Simulation summary

| Formula | Symmetry | System | Functional | Remark | Result |
|---|---|---|---|---|---|
| orthorhombic La4O4TeS | Cmmm, No. 65 | - | SevenNet-0 (machine-learned potential) | without LO-TO splitting | top zone-centre optical mode 483 cm^-1 |
| Ga3NSb2 | Pmm2 | - | DFT (PBEsol) | - | electronic density of states near the Fermi level (within about 0.4 eV) 0.234 states/eV per atom |
| Lu4P3Sb | Cmmm | - | r2SCAN meta-GGA | - | electronic density of states near the Fermi level (within about 0.2 eV) 0.098 states/eV per atom; Hill-averaged shear modulus G_H 61.62 GPa; Young's modulus (Voigt–Reuss–Hill average) 149.1 GPa; Poisson's ratio (Voigt–Reuss–Hill average) 0.210; longitudinal wave speed c_L in a polycrystal 4.479 km/s; S-wave velocity of the polycrystalline material 2.713 km/s |
| VMoSi4C6 | P3m1 | - | HSE06 hybrid DFT | - | electronic density of states near the Fermi level (within about 0.4 eV) 0.206 states/eV per atom; Hill-averaged shear modulus G_H 140.0 GPa; Young's modulus (Voigt–Reuss–Hill average) 349.2 GPa; elastic constant C11 464.8 GPa; elastic constant C12 137.6 GPa; elastic constant C13 96.54 GPa |
| double perovskite Sr2AlTaO6 | Fm-3m | -2.4% uniaxial strain along [001] | BEEF-vdW | - | strain energy 5.531 meV/atom; σ (uniaxial, tension positive) -6.110 GPa |
| monoclinic intermetallic ZnHf2In3 | P2/m, No. 10 | - | r²SCAN+SOC | - | electronic density of states near the Fermi level (within about 0.4 eV) 0.366 states/eV per atom |
| orthorhombic BiN2F5 | Immm, No. 71 | - | HSE06+D3(BJ) | - | V/N 18.3 A^3/atom |
| MgFePt2 | P4/mmm | +1% biaxial strain in the (001) plane, other dimensions held | rVV10 | without LO-TO splitting | top zone-centre optical mode 280 cm^-1 |
| monoclinic AlIn3P3Sb | Pm, No. 6 | - | r2SCAN meta-GGA | doubtful | hole eff. mass (directional harmonic avg.) 0.352 m_e |
| monoclinic bismuth gallium oxide BiGaO3 | Cm, No. 8 | - | r²SCANh+SOC | - | V/N 13.0 A^3/atom |
| rhombohedral intermetallic V3Mo2 | R-3m, No. 166 | - | r2SCAN meta-GGA | - | density ρ 8.109 g/cm^3; nearest-neighbor distance averaged over all atoms 2.595 angstrom; lattice constant a 4.240 angstrom; lattice parameter c 13.60 angstrom; mean bond length between the V site and its 14 nearest neighbours 2.813 angstrom |
| tetragonal Cs3AgAuCl2Br3 | I4mm, No. 107 | - | MACE-MPA-0 (machine-learned potential) | - | V/N 40.0 A^3/atom |
| Cd2HfZn3 | P4/mmm | - | DFT (PBEsol) | - | V/N 17.2 A^3/atom |
| orthorhombic Cs2NaInBr3Cl3 | Fmm2, No. 42 | - | TM | - | m_e* 0.38 m_e |
| chalcopyrite zinc germanium nitride | - | - | N12 | - | incompressibility 181 GPa |
| hexagonal ordered Hf0.5Zr0.5B2 | P6/mmm, No. 191 | - | WC | - | electronic density of states near the Fermi level (within about 0.2 eV) 0.109 states/eV per atom |